| crystal | symmetry | system | method | remark | result | measured |
|---|---|---|---|---|---|---|
| N substituting for O at the 180° domain wall on (110) in ferroelectric orthorhombic (Pca2_1) Hf0.5Zr0.5O2 | - | with the tetragonal pattern reversed and the polar layers in register, cations ordered in planes that alternate along c, charge -1, defect at (0.25, 0.25, 0.25) of the non-polar parent's cell, 4-fold O site, one defect per 74 Å² of wall, wall moving with oxygen crossing the cation plane | LDA on r²SCAN+rVV10 geometries | not checked against measurements; depends on the cell's width | barrier for the same area of wall without the defect 0.257 eV | - |
| H-terminated 4H-SiC(0001) (one H per surface Si atom) | - | band of the bend of SiH bonded to three C (8 modes per cell) at the reacting site after the step Si-H* + HfCl4 → Si-HfCl3* + HCl, 1.0 nm² surface cell | PBEsol | the product may have lower forms; less sure, as it couples to atoms that were held | harmonic wavenumber (intensity-weighted mean) 743 cm-1 | - |
| amorphous In-Ga-Zn oxide (In:Ga:Zn = 1:1:4) | - | Zn atom (with a share of the trapped electrons; neighbours O at 1.96 and 1.97 Å; nearest metal Zn at 2.42 Å; 1.66 Å from the defect) at an O vacancy holding one H (charge -1; as H on metal; the missing O was bonded to 4 Zn; nearest metals Zn at 1.5 Å, Zn at 1.7 Å, In at 2.1 Å, Zn at 2.7 Å and Zn at 3.3 Å) | r²SCAN ΔSCF | not checked against measurements; a learned potential made the glass; it may ionize in a larger cell; metals trap two of the electrons, and in HSE06 such forms are almost never as stable as charge +1; without the cell's charged background, about 0.2 eV higher per unit of positive charge | core-level Zn 2p binding-energy shift (relative to its element's mean in the defect-free film) -0.18 eV | - |
| P at the Σ3 (112)[1-10] symmetric tilt grain boundary in fcc Rh | - | one solute atom per 0.71 nm² | r2SCAN | only its sign was checked against measurements | Rice-Wang change in the work of separation per solute atom (negative if embrittling) (solute at its most stable site on either fracture surface) -1.11 eV; change in the work of separation per area (solute at its most stable site on either fracture surface) -0.25 J/m² | - |
| amorphous InGaZnO4 (a-InGaZnO4) | - | O atom (bonded to 1 In and 2 Ga; 3.51 Å from the defect) at interstitial H (charge +1; as a hydroxyl; nearest metals Ga at 2.5 Å, In at 2.6 Å, In at 2.7 Å, In at 2.9 Å and Ga at 2.9 Å) | LAK on r²SCAN geometries | such values missed their lab check; a learned potential made the glass; includes a lasting rearrangement of the glass; the sign means little, as η is near 1 | quadrupole coupling C_Q of ¹⁷O -2.76 MHz | - |
| dissociative ionization of gaseous CH2FCHF2 by electron impact to give rearranged CHF2CH2⁺, neutral F and 2 outgoing electrons | - | parent molecule: 1,1,2-trifluoroethane | ωB97M-V//ωB97X-D3(BJ) | - | thermochemical threshold energy at 0 K 12.21 eV | - |
| cyclo[CCHCHCHCH]* on Mo(111) | - | - | optB88-vdW//rev-vdW-DF2 | the same calculation in rev-vdW-DF2 missed its lab check | formation energy (against CH4(g) and H2(g)) 4.19 eV | - |
| thermal ALD of RuAl on Al-terminated RuAl(100) from Ru(CO)5, then AlH(CH3)2 | - | doses: 10 Pa for 2 s then 100 Pa for 10 s, with 5 s purges | a mean-field microkinetic model on r²SCAN+rVV10//rev-vdW-DF2 (worse than guessing on published processes) | this model missed its lab check; growth from the precursor alone may be false; the model has no sink for the precursor's carbon, so any that stays limits growth; some by-products' volatility is assumed; no growth of RuAl, with solid C favoured; that may be false, as this functional puts deposition too far uphill | net Al growth per cycle (200 °C) 0.00 atoms/nm²; net Ru growth per cycle (200 °C) 0.00 atoms/nm² | - |
| amorphous SiO2 surface bearing 4.1 OH groups per nm² | - | reaction O-H* + Ru(EtCp)2 → O-Ru(EtCp)* + EtCpH (Ru(EtCp)2 = bis(ethylcyclopentadienyl)ruthenium) at a full inhibitor layer of butanoic acid (bound by nPrCOOH + OH* → C4H7O2* + H2O; 3.4 per nm²), surface cell area 1.45 nm² | HSE06-D3(BJ)//r²SCAN+rVV10 | not checked against measurements; one patch of a glass that a learned potential made; the slab has a lower form | reaction energy (from the separated reactants to the adsorbed products) 2.16 eV; reaction energy (from the separated reactants to the separated products) 2.35 eV | - |
| the reaction SiH3SiH2SiH2* → SiH2SiH2* + SiH3* on Co/Si-terminated CoSi(100) | - | - | rev-vdW-DF2 | - | Si-Si distance in the transition state (breaking bond) 3.63 Å; magnitude of the transition state's imaginary frequency (rigid slab) 68 cm-1; net Bader charge on the adsorbate in the transition state 0.22 e; zero-point correction to the forward barrier -0.02 eV | - |
| Si | - | Se on a lattice site (Se(Si)), spin-1/2 center with charge +1 and near-Td symmetry | DD-PBE0 on HSE06 geometries | - | net spin on all the Se atoms 0.03 electrons; net spin on all the Si atoms 0.97 electrons | - |
| NiSi(101) surface | Pnma | outer planes as cut: Si/Si/Si/Si at depths of 0.0/0.6/1.4/2.0 Å, axes: 5.2 × 3.4 × 5.6 Å | RPBE//rev-vdW-DF2 | not checked against measurements | work function 4.7 eV | NiSi (Pnma): work function 4.82 eV |
| hydrogenated amorphous silicon carbide (SiC:H) with 42% H (modelled as Si40C44H60) | - | reaction Si-H + H2O → Si-OH + H2 of one molecule with one Si-H bond, at one 1.49 Å bond picked for a low product, with the attacked Si bonded to 1 H and 3 C, and the leaving H to 1 Si | r²SCAN+rVV10 | not checked against measurements; the glass is a bond-switching model | energy of the molecule beside the bond before it reacts (relative to the free gas and the empty glass) -0.43 eV | - |
| aqueous half-reaction [Mn(OH)2(H2O)4]⁺ + e⁻ ⇌ [Mn(OH)2(H2O)3] + H2O | - | - | ωB97M-V/C-PCM//B3LYP-D4 with no outer waters and a literature proton hydration energy | the same calculation in ωB97M-V/SMD missed its lab check | standard reduction potential vs SHE 0.51 V | - |
| loss of one O atom from adsorbed HCHO to the Ir(211) surface, leaving CH2* and O* | - | - | r²SCAN+rVV10//rev-vdW-DF2 | the same calculation in rev-vdW-DF2 missed its lab check | activation barrier from the adsorbed reactant 1.05 eV; energy of the transition state relative to the gas-phase reactant -1.00 eV | - |
| Sc-doped wurtzite AlN with Sc on 16.7% of cation sites | - | (0001) layer biaxially strained by 0%, one Al40Sc8N48 quasirandom cell, no configurational averaging | r²SCAN+rVV10 | not checked against measurements | longitudinal sound speed along c at open circuit 9.89 km/s | - |
| a-Ga-Zn-O (cation ratio Ga:Zn = 2:1) | - | Zn atom (bonded to 4 O; 3.63 Å from the defect) at an O vacancy (charge 0; the missing O was bonded to 3 Ga; nearest metals Ga at 1.6 Å, Ga at 1.7 Å, Ga at 2.4 Å, Ga at 2.8 Å and Zn at 3.1 Å) | HSE06 on r²SCAN geometries | such values missed their lab check; a learned potential made the glass; includes a lasting rearrangement of the glass | quadrupole coupling C_Q of ⁶⁷Zn 25.4 MHz | - |
| a shorted capacitor of tetragonal (P4mm) BaTiO3 (001) between Ir(001) electrodes | - | 16 cation planes thick, ending in TiO2 below and BaO above, fcc Ir strained to fit the film, abrupt single-domain model, polarized toward the top interface | LDA on r²SCAN+rVV10 geometries | the same calculation in HSE06 missed its lab check; a band edge may be pinned at the Fermi level | electron barrier (interface that the polarization points away from) 0.28 eV; electron barrier (interface that the polarization points toward) 0.66 eV; hole barrier (interface that the polarization points away from) 1.51 eV; hole barrier (interface that the polarization points toward) 1.13 eV | - |
| aqueous cleavage of the Si-Si bond of SiH-Si at a corner of a ten-atom cage cut from silicon and capped with H, as on a (111) face (a cluster model of silicon) by F⁻ | - | 3 added explicit waters, c(etchant) = 1 mol/L, along the associative path | ωB97M-V/C-PCM//B3LYP-D4 | this method missed its lab check | Gibbs energy barrier at 25 °C (largest rise from the reactants or any minimum reached first) 99.4 kJ/mol; log10 of the Eyring rate per bond in s⁻¹ (25 °C, 1 mol/L of etchant) -4.6 | - |
| CH3C(CH3)O on Si-terminated C54-TiSi2(111) | - | - | detailed balance with unit sticking on r²SCAN+rVV10//rev-vdW-DF2 | the same calculation in rev-vdW-DF2 missed its lab check on binding energies | log10 of the desorption rate constant in s⁻¹ (200 °C) 6.2; log10 of the desorption rate constant in s⁻¹ (300 °C) 8.3; log10 of the desorption rate constant in s⁻¹ (400 °C) 9.8 | - |
| amorphous 2:1:2 indium-gallium-zinc oxide | - | O atom (neighbours Zn at 1.98 Å (which has 4 O), Zn at 2.07 Å (4 O), In at 2.16 Å (6 O), In at 2.18 Å (6 O); 2.74 Å from the defect) at an O vacancy holding one H (charge +1; as H on metal; the missing O was bonded to 2 Ga and 1 Zn; nearest metals Ga at 1.8 Å, Zn at 2.1 Å, Ga at 2.3 Å, Zn at 2.9 Å and In at 3.2 Å) | HSE06 on r²SCAN geometries | such values missed their lab check; a learned potential made the glass | quadrupole coupling C_Q of ¹⁷O 2.94 MHz; field-gradient asymmetry η 0.45 | - |
| amorphous 1:2:1 indium-gallium-zinc oxide | - | O atom (bonded to 1 In and 2 Ga; 2.75 Å from the defect) at an O vacancy holding two H (charge 0; as two H on metals; the missing O was bonded to 1 In, 2 Ga and 1 Zn; nearest metals Ga at 1.8 Å, Ga at 2.1 Å, In at 2.1 Å, Zn at 2.6 Å and Zn at 3.6 Å) | r2SCAN | such values missed their lab check; a learned potential made the glass | quadrupole coupling C_Q of ¹⁷O 6.22 MHz; field-gradient asymmetry η 0.22 | - |
| gas-phase reaction NbI3 → NbI2 + I | - | - | PBE0-D3(BJ) | - | Nb-I distance to the leaving ligand in the reactant 2.630 Å; total Wiberg-Mayer bond order to the leaving ligand 1.09; relaxed force constant of the bond that breaks 160 N/m; Bader charge on the leaving ligand in the reactant -0.47 e; electronic dissociation energy to unrelaxed fragments 327 kJ/mol | - |
| H-covered Ge(001)-2×1 | - | band of the symmetric Ge-H stretch of GeH2 bonded to two Ge (2 modes per cell) at the reacting site before the step H* + H* → H2(g) (with both atoms from the first of two neighbouring top atoms that aren't dimerised (GeH-H and GeH-H); each site atom also has an outer H), 2.6 nm² cell | r²SCAN+rVV10 | not checked against measurements; this method's intensities are noisy on Si and Ge, and weak ones by twofold or more | infrared intensity (per cell, field normal to the surface) 23 km/mol | - |